First-principles data

r2SCAN meta-GGA run on ReCoSi (space group Pnma) finished: bulk modulus = 292 GPa
r2SCAN+rVV10 run on Rb2LiPtF5 (space group P4/mmm) finished: bulk modulus = 44 GPa
r2SCAN meta-GGA run on Ti3BeGe4Sb2 (space group P4/nmm) finished: bulk modulus = 113 GPa
r2SCAN+D4 run on GeSbBr (space group P-3m1) finished: bulk modulus = 19 GPa
r2SCAN meta-GGA run on AlCoFeB (space group F-43m) finished: bulk modulus = 251 GPa
r2SCAN+rVV10 run on InSiSe3 (space group P-31m) finished: bulk modulus = 33 GPa
r2SCAN meta-GGA run on TaV2Si (space group P42/mmc) finished: bulk modulus = 201 GPa
r2SCAN meta-GGA run on Al3LuC3 (space group R3m) finished: bulk modulus = 170 GPa
r2SCAN+rVV10 run on SnTiCu2RbCsO6 (space group P21/m) finished: bulk modulus = 33 GPa
r2SCAN meta-GGA run on Co3MnWTiGe3 (space group Pmn21) finished: bulk modulus = 164 GPa
r2SCAN meta-GGA run on Ti4WC5 (space group P63/mmc) finished: bulk modulus = 290 GPa
r2SCAN meta-GGA run on FeNi12Ga2Sb (space group I4/mmm) finished: bulk modulus = 196 GPa
r2SCAN meta-GGA run on PtIrMo3B3 (space group R3m) finished: bulk modulus = 247 GPa
r2SCAN meta-GGA run on Ni2Bi2O7 (space group Fd-3m) finished: bulk modulus = 179 GPa
r2SCAN meta-GGA run on ZnPd3 (space group Pm-3m) finished: bulk modulus = 171 GPa
r2SCAN meta-GGA run on Ru15Sr8P16 (space group P-4m2) finished: bulk modulus = 91 GPa